1. SrCoGa (P4/nmm, no. 129): r2SCAN+rVV10 wavelength of the reflectance dip 460 nm, reflectance at the local minimum of the reflection spectrum 42 %
2. LaCuPb (P63/mmc, no. 194): r2SCAN wavelength of the reflectance dip 410 nm, reflectance at the local minimum of the reflection spectrum 40 %
3. Ni3CoS4 (P-43m, no. 215): r2SCAN wavelength of the reflectance dip 450 nm, reflectance at the local minimum of the reflection spectrum 37 %
4. ordered LaPt2In0.5Al1.5 (P-4m2, no. 115): r2SCAN wavelength of the reflectance dip 400 nm, reflectance at the local minimum of the reflection spectrum 33 %
5. VNiIrGa (I-4m2, no. 119): r2SCAN wavelength of the reflectance dip 690 nm, reflectance at the local minimum of the reflection spectrum 52 %
6. V3WMo8 (Immm, no. 71): r2SCAN wavelength of the reflectance dip 400 nm, reflectance at the local minimum of the reflection spectrum 53 %
7. Sr2Ag3GaAl4 (P-4m2): r2SCAN wavelength of the reflectance dip 420 nm, reflectance at the local minimum of the reflection spectrum 47 %
8. CaRu2GeP (I4mm, no. 107): r2SCAN wavelength of the reflectance dip 740 nm, reflectance at the local minimum of the reflection spectrum 39 %
9. RhAuBi4 (C2/c, no. 15): r2SCAN+rVV10 wavelength of the reflectance dip 500 nm, reflectance at the local minimum of the reflection spectrum 55 %
10. Ag2HgSnSe2S2 (Fmm2, no. 42): r2SCAN+rVV10 wavelength of the reflectance dip 440 nm, reflectance at the local minimum of the reflection spectrum 23 %
11. BaIrAsF (P4/nmm, no. 129): r2SCAN wavelength of the reflectance dip 410 nm, reflectance at the local minimum of the reflection spectrum 26 %
12. Nd3Tl (Pm-3m, no. 221): r2SCAN wavelength of the reflectance dip 400 nm, reflectance at the local minimum of the reflection spectrum 39 %
13. TiSnSe3 (P21/m, no. 11): r2SCAN+rVV10 wavelength of the reflectance dip 580 nm, reflectance at the local minimum of the reflection spectrum 32 %
14. CoPtS4 (P2/m): r2SCAN+rVV10 wavelength of the reflectance dip 720 nm, reflectance at the local minimum of the reflection spectrum 39 %
15. Sc4MgRh5 (P4/mmm, no. 123): r2SCAN wavelength of the reflectance dip 400 nm, reflectance at the local minimum of the reflection spectrum 30 %
16. CsTl6Bi2 (P4/mmm, no. 123): r2SCAN+rVV10 wavelength of the reflectance dip 690 nm, reflectance at the local minimum of the reflection spectrum 56 %